Calculated properties

compound	space group	system	functional	remark	result
Zr3NbS8	R-3m, rhombohedral	-	DFT-LDA	-	density of states within about 0.4 eV of the Fermi energy 0.336 states/eV per atom
Zr3Sb4	I4/mmm, tetragonal	-	HSE06 hybrid DFT	-	density of states within about 0.4 eV of the Fermi energy 0.395 states/eV per atom
Pd6CuIn5	C2/m, monoclinic	neutral indium monovacancy (site 2 of 3), 24-atom cell	r2SCAN meta-GGA	-	density of states within about 0.4 eV of the Fermi energy 0.364 states/eV per atom
FeRh2Se4	P-1, triclinic	chromium dopant on an iron site, 1 in 4	r2SCAN meta-GGA	-	density of states within about 0.4 eV of the Fermi energy 0.314 states/eV per atom; total spin moment per cell 0.015 μ_B; largest single-site spin moment (m_max) 3.328 μ_B
Sc3Hf5N8	R-3m, rhombohedral	neutral scandium-on-hafnium antisite (site 2 of 3), 32-atom cell	r2SCAN meta-GGA	-	density of states within about 0.4 eV of the Fermi energy 0.234 states/eV per atom
CaNi2	P6_3/mmc, hexagonal	neutral nickel-on-calcium antisite, 36-atom cell	DFT-LDA	-	density of states within about 0.4 eV of the Fermi energy 1.128 states/eV per atom; total spin moment per cell 0.000 μ_B; largest single-site spin moment (m_max) 0.000 μ_B
La2CuGa4Al3	C222, orthorhombic	indium dopant on an aluminum site (5-fold site), 1 in 9	optB88-vdW	-	density of states within about 0.4 eV of the Fermi energy 0.303 states/eV per atom
Ti3Ru	Cmcm, orthorhombic	-	DFT (PBEsol)	-	density of states within about 0.4 eV of the Fermi energy 1.060 states/eV per atom
PdAu4In2	Cmmm, orthorhombic	silver dopant on an indium site, 1 in 8	HSE06 hybrid DFT	-	density of states within about 0.4 eV of the Fermi energy 0.294 states/eV per atom
Ti2Ni3Si4	P-3m1	-	MS0	-	density of states within about 0.4 eV of the Fermi energy 0.410 states/eV per atom
TaNbMo2	P4/mmm	-	optB88-vdW	-	density of states within about 0.4 eV of the Fermi energy 0.711 states/eV per atom
ZrPdTe4	P-3m1, trigonal	-	PBEsol+SOC	-	density of states within about 0.4 eV of the Fermi energy 0.487 states/eV per atom
1T-TiSe2	P-3m1	C substituting for Se, 1 in 18	vdW-DF-cx	-	density of states within about 0.4 eV of the Fermi energy 0.274 states/eV per atom
WMn2	Fd-3m	Ti substituting for Mn, 1 in 16	HSE06 hybrid DFT	doubtful: the cell isn't fully relaxed	density of states within about 0.4 eV of the Fermi energy 0.825 states/eV per atom
Nb4AuZnC2	P-6m2, hexagonal	neutral zinc monovacancy, 32-atom cell	r2SCAN meta-GGA	-	density of states within about 0.4 eV of the Fermi energy 0.508 states/eV per atom
AlB2-type ScB2	-	strontium dopant on a scandium site, 12.5% Sr	HSE06 hybrid DFT	-	density of states within about 0.4 eV of the Fermi energy 0.224 states/eV per atom
CrPt5	Cm	-	DFT (PBEsol)	-	density of states within about 0.4 eV of the Fermi energy 1.314 states/eV per atom; spin polarisation of the electronic states near the Fermi level 28.49 %; largest single-site spin moment (m_max) 1.953 μ_B
RhPt3	Pm-3m, cubic	palladium dopant on a platinum site, 8.33% Pd	r2SCAN meta-GGA	-	density of states within about 0.4 eV of the Fermi energy 1.565 states/eV per atom
delta-AuSn	-	arsenic dopant on a gold site, 1 in 16	r2SCAN meta-GGA	-	density of states within about 0.4 eV of the Fermi energy 0.364 states/eV per atom
TiPd4Au3	C2/m, monoclinic	indium dopant on a gold site (next to 4 Au and 8 Pd), 1 in 12	HSE06 hybrid DFT	-	density of states within about 0.4 eV of the Fermi energy 0.370 states/eV per atom
Ir2AgZn9	P4/mmm	Ni substituting for Zn (site 1 of 4), 1 in 36	r2SCAN meta-GGA	-	density of states within about 0.4 eV of the Fermi energy 0.285 states/eV per atom
Ta8Cr	I4/mmm, tetragonal	neutral tantalum monovacancy (14-fold site), 27-atom cell	HSE06 hybrid DFT	-	density of states within about 0.4 eV of the Fermi energy 0.979 states/eV per atom
Y8C3NS4	R-3m, rhombohedral	neutral yttrium self-interstitial, 32-atom cell	r2SCAN+D3(BJ)	-	density of states within about 0.4 eV of the Fermi energy 0.208 states/eV per atom
Cu8P	I4/mmm, tetragonal	-	DFT-LDA	-	density of states within about 0.4 eV of the Fermi energy 0.320 states/eV per atom